First-principles data

La-doped polar orthorhombic ZrO2 (Pca2₁) with La on 6.25% of cation sites and charge-compensating vacancies on 1.56% of O sites, clamped to the polar phase's (001) plane at -1% biaxial strain, in its own lowest orientation, one quasi-random Zr30La2O63 cell by r²SCAN+rVV10 → volume per cation site 34.11 Å³, mean in-plane stress (positive if tensile) -4.2 GPa
reaction Ti(N(CH3)2)2Cl2(g) + 3/2 [AlI3]2(g) + 9/2 H2(g) → TiAl(s) + 2 AlCl(g) + HN(CH3)2(g) + CH3NCH2(g) + 9 HI(g) by CCSD(T) with measured sublimation enthalpies and rev-vdW-DF2's formation energy of the solid → reaction enthalpy at 298 K 14.78 eV
amorphous In2O3 (a-In2O3), O atom (bonded to 3 In at 2.03 to 2.18 Å), defect-free, quenched sample 5 by HSE06 on r²SCAN geometries (remark: such values missed their lab check; a learned potential made the glass) → quadrupole coupling C_Q of ¹⁷O 4.57 MHz
β-Si3N4, Si_N–Mg_Si, charge -2, spin 1/2, on the N site with 3 Si at a mean 1.74 Å, about Cs symmetry, nucleus: Si with 3 N at 1.76 to 1.78 Å and 1 Si at 2.21 Å, 2.21 Å from the atom with the most spin, mean of 2 alike by DFT-HSE06 (remark: the isotropic part lacks core polarization) → isotropic ²⁹Si hyperfine coupling a 22.1 MHz, axial ²⁹Si hyperfine coupling b (A∥ = a + 2b) -2.55 MHz
amorphous oxide with a metal composition of In:Ga:Zn = 2:3:1, O atom (bonded to 1 In and 2 Ga; 2.84 Å from the defect) at an O vacancy holding one H (charge -1; as H on metal; the missing O was bonded to 1 In, 2 Ga and 1 Zn; nearest metals Ga at 1.6 Å, Ga at 1.8 Å, Zn at 2.5 Å, In at 2.8 Å and Ga at 3.3 Å) by LAK on r²SCAN geometries (remark: such values missed their lab check; a learned potential made the glass; metals trap two of the electrons, and in HSE06 such forms are almost never as stable as charge +1) → quadrupole coupling C_Q of ¹⁷O 4.77 MHz
tetragonal PbTiO3, Sr_Pb defect by DD-RSH-CAM → only stable charge 0.00 e
sigma-5 (310)[001] symmetric tilt grain boundary in fcc Cu with Li impurity, one solute atom per 0.81 nm² by RPBE (remark: only its sign in r2SCAN was checked against measurements) → Rice-Wang change in the work of separation per solute atom (negative if embrittling) (solute at its most stable site on either fracture surface) -0.31 eV
aqueous cleavage of the Si-As bond of SiH2(OH)-AsH2 (a cluster model of arsenic-doped silicon) by OH⁻ with N(CH3)4⁺, 3 further explicit waters, etchant at 1 mol/L, its parts already together, associative path by ωB97M-V/SMD//B3LYP-D4 (remark: this method missed its lab check; in ωB97M-V/SMD it lies below a neighboring minimum, so is no barrier from that side) → Gibbs energy of the second transition state relative to the separated reactants (Si-As breaks, 25 °C) -14.9 kJ/mol
polar o-phase (Pca21) ZrO2 (101) film with 8 layers of metal ions and vacuum on both sides, polar axis c, in-plane lattice relaxed, with areas as cut, with 1 × (OH⁻ added on the positive face and H⁺ added on the negative face) per 37 Å² cell by PBEsol on r²SCAN+rVV10 geometries (remark: not checked against measurements; rough, as the bare film leaves this phase) → energy change from the bare film (per pair of charges put on the faces, taking up H2O, negative if favorable) -2.169 eV
initially bare Mo(110), then modified (added N: 14.3 per nm²), recoil ejection of N from the surface, kick along the outward normal to the N atom, which has 2 N-Mo bonds to the surface and is outermost, 0.84 nm² cell at 0 K by r²SCAN+rVV10 on r²SCAN geometries (remark: the same calculation in r2SCAN missed its lab check on differences between elements' cohesive energies) → frozen-atom removal energy (to take neutral N far away with every atom frozen) 6.91 eV
wurtzite GaN, P_N–Li_Ga, charge -1, spin 1/2, about C3v symmetry, nucleus: Ga with 4 N at 1.94 to 1.95 Å, 4.72 Å from the atom with the most spin, mean of 6 alike by DFT-HSE06 (remark: the isotropic part lacks core polarization) → principal ⁶⁹Ga hyperfine value (smallest in size) -2.97 MHz, principal ⁶⁹Ga hyperfine value (middle in size) -4.74 MHz, principal ⁶⁹Ga hyperfine value (largest in size) -5.03 MHz
rhombohedral perovskite LaAlO3, Er_Al defect by DD-RSH-CAM (remark: this charge state isn't settled) → distance from the Er atom to its nearest neighbour, O (charge +2) 2.02 Å, displacement of the Er atom from the lattice site (charge +2) 0.15 Å
amorphous gallium zinc oxide with an atomic Ga:Zn ratio of 1:5, O atom (bonded to 3 Zn; to 4 Zn without the defect; 3.32 Å from the defect) at interstitial H (charge -1; as H on metal; nearest metals Zn at 1.7 Å, Zn at 1.7 Å, Ga at 2.9 Å, Zn at 3.2 Å and Zn at 3.2 Å) by HSE06 on r²SCAN geometries (remark: such values missed their lab check; a learned potential made the glass; usually not the lowest form at this charge) → quadrupole coupling C_Q of ¹⁷O 4.25 MHz
diamond-cubic Ge (#227), S_Ge–In_Ge, at the measured lattice, charge 0, spin 1/2, about C3v symmetry, nucleus: Ge with 4 Ge at 2.45 to 2.46 Å, 2.45 Å from the atom with the most spin, mean of 6 alike by DD-PBE0 on HSE06 geometries (remark: the cell is far too small for this state; sensitive to the k-mesh; the isotropic part lacks core polarization) → isotropic ⁷³Ge hyperfine coupling a -7.68 MHz, axial ⁷³Ge hyperfine coupling b (A∥ = a + 2b) -0.38 MHz
TiN(001)/a-ZrO2/TiN(001) stack with 5.2 extra O atoms per nm², N atom (bonded to 6 Ti at 2.07 to 2.15 Å; 3.0 Å from the defect's centre; 2.2 Å into the electrode from the electrode's other outer plane) at O on N's site (4.3 Å into the electrode from the electrode's outer plane) in a stack by LAK ΔSCF on r²SCAN geometries (remark: atoms' shifts narrowly missed their lab check; one small model of the interface) → core-level N 1s binding energy (from the Fermi level, calibrated to one measured line) 397.17 eV, core-level N 1s binding-energy shift (relative to the mean line inside the electrode without the defect) -0.06 eV
[Y(H2PO4)(H2O)7]²⁺ + H2PO4⁻ = [Y(H2PO4)2(H2O)6]⁺ + H2O (aqueous), ligand, in any protonation state: phosphate by PBE0-D3(BJ)/SMD//B3LYP-D4 with no outer waters (remark: the same calculation in ωB97M-V/SMD missed its lab check; the method's mean absolute error on like measurements is 10.0 log units) → log10 of the binding constant at 25 °C 9.3
AlN(10-10), with one NH2 on each top Al and one H on each top N, reaction N-AlMe2* + NH2 → N-AlMe(CH2)* + NH3 (hydrogen abstraction by a radical; following N-H* + AlMe3 → N-AlMe2* + CH4; the grafted Al is bonded to one N and one NH2 of the surface), 0.93 nm² cell by r²SCAN+rVV10 (remark: not checked against measurements) → adsorption energy before reaction (negative if bound) -0.38 eV
a 3-layer stack of α-In2Se3-type Ga2Se3 (fourfold side down) in AbBcA BcCaB CaAbC stacking, sites lettered from the bottom, anions in capitals by r²SCAN+rVV10 (remark: rough, as the gap is nearly or fully closed) → spacing between the facing atomic planes of layers 1 and 2 (from the bottom) 3.228 Å, spacing between the facing atomic planes of layers 2 and 3 (from the bottom) 3.222 Å
cubic Ag (#225), Ir substituting for Ag at the (111) coherent twin boundary, relative to its site in the bulk by PBEsol on rescaled r²SCAN geometries (VASP) (remark: not checked against measurements) → site energy (0.0 Å from the fault's middle, in hexagonal stacking) 0.042 eV, site energy (2.4 Å from the fault's middle, in cubic stacking) 0.024 eV
α-quartz SiO2 (#154), Ge_Si–C_O, in its lowest form at each charge by DFT-HSE06 (remark: not checked against measurements) → relaxation volume (charge 0) 14.5 Å³
O vacancy with added S near the amorphous HfO2/amorphous InGaZnO4 interface, 0.8 Å into the amorphous InGaZnO4 from interface 1 by TASK (remark: one site in one model; shallow levels aren't counted; the passivant doesn't stay bonded at the defect; includes a wider rearrangement of the stack; a more oxidized form may be more stable) → stable charge with the Fermi level at the VBM of amorphous InGaZnO4 6 e
reaction ZrCl4(NH3)(g) + e⁻ → ZrCl4(g) + NH3⁺(g) + 2e⁻ by CCSD(T)//ωB97X-D3(BJ) (remark: not checked against measurements) → thermochemical threshold energy at 0 K 11.08 eV
Mg_5 cluster on the hydroxylated (-111) surface of monoclinic HfO2 with 2.3 nm⁻² terminal OH and 2.3 nm⁻² bridging OH, lowest form found, unreacted with the surface by r²SCAN+rVV10 (remark: this method missed its lab check) → binding energy per atom against isolated adatoms (positive if bound) 0.35 eV, energy per atom relative to the bulk metal 0.62 eV, binding energy per atom against free atoms (positive if bound) 1.20 eV, energy to split into adsorbed clusters of 3 and 2 atoms 0.10 eV
amorphous oxide with a metal composition of In:Ga:Zn = 1:3:2, O atom (bonded to 1 In and 2 Ga at 1.79 to 2.22 Å), defect-free, quenched sample 8 by HSE06 on r²SCAN geometries (remark: such values missed their lab check; a learned potential made the glass) → quadrupole coupling C_Q of ¹⁷O 5.60 MHz